| Compound | Space group | Case | Theory | Result |
|---|---|---|---|---|
| Sc₃YN₂ | P6₃/mmc | -2.4% biaxial strain in the (0001) plane | PET-MAD-S 1.6 (machine-learned potential) | total energy per atom referenced to zero strain 16.26 meV/atom; half-trace of the in-plane stress tensor (compression negative) -6.858 GPa |
| BaIn₆Pb₂ | P4/mmm | - | HSE03+SOC | theoretical E_g 0.00 eV |
| Au₄Cu₃ | I4/mmm | - | DFT-LDA | N(E) within ~0.2 eV of E_F 0.298 states/eV per atom |
| As4GeS8 | F-43m | at 1.5 GPa | HSE | theoretical E_g 1.49 eV |